rev-vdW-DF2 predicts that SiMe2Cl2 adsorbed on bare NiSi(010), in the setting Pnma, whose b is the shortest axis (molecular adsorption, coverage 0.89 nm⁻²) (remark: not checked against measurements; may include a relaxation of the slab itself; the thin slab distorts; the surface is metastable, as it has a lower form; at best metastable, as a reacted form is lower in r2SCAN+rVV10) has an adsorption energy, defined as E(adsorbate/surface) − E(surface) − E(free adsorbate) of -0.57 eV. DD-PBE0 predicts that the N_O defect in a-In-Zn-O (In/Zn = 2/1) (O site, d(In–O) = 2.04, 2.05, 2.11 Å in the defect-free cell) (remark: a learned potential made the glass; not checked against measurements, and a related check on crystals missed; one site in one model) has a reaction energy E<sub>r</sub> for occupying the vacant O site from ½N<sub>2</sub> (charge state going from 0 to -1, electron chemical potential at the CBM, negative if downhill) of 1.27 eV and a reaction energy E<sub>r</sub> for occupying the vacant O site from ½N<sub>2</sub> (charge state going from +2 to -1, electron chemical potential at the CBM, negative if downhill) of 0.88 eV. r²SCAN+rVV10 gives the reaction [C4H10O3Si]H* + RuO4 → [C4H10O3Si]ORuO2(OH)* at a full inhibitor layer of butyltrihydroxysilane (bound by Si(nBu)(OH)3 → SiC4H11O3* + H*; 2.8 per nm²) on methylated amorphous SiO2 (a model of SiOCH), with 2.8 Si-CH3 and 1.4 OH per nm² (1.45 nm² cell) (remark: an unconfirmed saddle; one patch of a glass that a learned potential made; the slab may have a lower form) a q<sub>B</sub>(reacting C, TS) from Bader charge analysis of -0.77 e and a q<sub>B</sub>(reacting H, TS) from Bader charge analysis of 0.39 e. transition-state theory on PBE0-D3(BJ) predicts that the gas-phase reaction Zr(OiPr)4 + NH3 → Zr(NH2)(OiPr)3 + iPrOH (remark: not checked against measurements; the saddle lies below the separated products; the barrier from the reactants' complex may be much higher) has a common logarithm of the pseudo-unimolecular rate constant in s⁻¹ at 200 °C with the co-reactant at 100 Pa of -3.2, a common logarithm of the pseudo-unimolecular rate constant in s⁻¹ at 300 °C with the co-reactant at 100 Pa of -2.5 and a common logarithm of the pseudo-unimolecular rate constant in s⁻¹ at 400 °C with the co-reactant at 100 Pa of -2.0. PBEsol predicts that magnesium- and silicon-codoped wurtzite GaN, with 8.33% and 8.33% of cation sites occupied, respectively (film orientation (0001), 0% biaxial strain, Ga<sub>40</sub>Mg<sub>4</sub>Si<sub>4</sub>N<sub>48</sub> simulation cell, one quasi-random structure) (remark: the same calculation in r2SCAN+rVV10 missed its lab check) has an ε<sub>∞</sub>,⊥ of 5.66 and an ε<sub>∞</sub> parallel to c of 5.86. r²SCAN+rVV10 gives a substrate-free ZrO<sub>2</sub> film with a thickness of 4 cation layers, cut parallel to the (100) plane of the polar Pca21 crystal (polar along c, each face carrying 2 H<sub>2</sub>O per 26 Å² surface cell) (remark: not checked against measurements) an average bond length d<sub>avg</sub> between surface H<sub>2</sub>O and its 1 coordinating cation of 2.35 Å and a ⟨q<sub>Bader</sub>⟩ of μ_1-H<sub>2</sub>O at the surface of 0.01 e. r²SCAN with a full core hole gives an O atom (of a hydroxyl; neighbours In at 2.17 Å (which has 5 O), In at 2.29 Å (6 O), In at 2.37 Å (6 O); H at 0.986 Å; 0.99 Å from the defect) at interstitial H (charge +1; as a hydroxyl; nearest metals In at 2.5 Å, Ga at 2.7 Å, In at 2.7 Å, In at 2.8 Å and In at 3.1 Å) in non-crystalline In–Ga–Zn oxide with [In]:[Ga]:[Zn] = 2:1:1 (broadened by 1 eV, energy scale aligned to the experimental peak of ZnO) (remark: such values missed their lab check; a learned potential made the glass) an O K-edge absorption threshold (taken at a cross-section of 0.25 Mb) of 533.20 eV, an intensity-weighted mean energy of the O K-edge absorption (528–548 eV) of 539.19 eV, a position of the 1st of 2 absorption peaks at the O K edge of 536.8 eV and a position of the 2nd of 2 oxygen K-edge absorption peaks of 546.3 eV. r²SCAN+rVV10//rev-vdW-DF2 gives Ni(PF<sub>3</sub>)<sub>3</sub>* → Ni(PF<sub>3</sub>)<sub>2</sub>* + PF<sub>3</sub>* on Al/Ni-terminated NiAl(110) (remark: this method puts whole depositions too far uphill) a reaction energy with each species adsorbed separately of -0.39 eV. B3LYP-D4/C-PCM gives the second transition state in the aqueous cleavage of the Si-Si bond of Si(SiH3)(OH)2-SiH3 (a cluster model of silicon) by HF2⁻ with NH4⁺ (3 further explicit waters, etchant at 1 mol/L, its parts already together, associative path; at this point: Si-Si breaks and H transfer) a Si–Si distance to the leaving group of 3.536 Å and a magnitude of the imaginary vibrational frequency of 34 cm-1. rev-vdW-DF2 predicts that the loss of one H atom from adsorbed Si<sub>2</sub>H<sub>6</sub> to the Rh(111) surface, leaving SiH<sub>3</sub>SiH<sub>2</sub>* and H*, at a chlorine precoverage of 4.0 atoms per nm² (slab cell with a surface area of 1.01 nm²) (remark: the saddle is mainly another motion than the bond's breaking) has a length of the breaking Si-H bond in the transition state of 1.57 Å, a magnitude of the TS imaginary frequency with the slab atoms held fixed of 29 cm-1, a Q<sub>ads</sub>^TS (Bader, net) of 0.11 e and a zero-point energy correction to the forward activation energy of 0.02 eV. r²SCAN+rVV10//rev-vdW-DF2 gives the elementary step CH<sub>2</sub>NH<sub>2</sub>* → CHNH<sub>2</sub>* + H* on the Si-terminated (210) surface of HfSi (cell with b < c < a) (remark: the same calculation in rev-vdW-DF2 missed its lab check) a reaction barrier measured from the adsorbed reactant of 0.83 eV. HSE06 on r²SCAN geometries gives a Zn atom (bonded to 4 O at 1.92 to 2.03 Å) in non-crystalline In–Ga–Zn oxide with [In]:[Ga]:[Zn] = 3:1:2 (defect-free quenched configuration #2) (remark: such values missed their lab check; a learned potential made the glass) a ⁶⁷Zn C_Q of -16.4 MHz.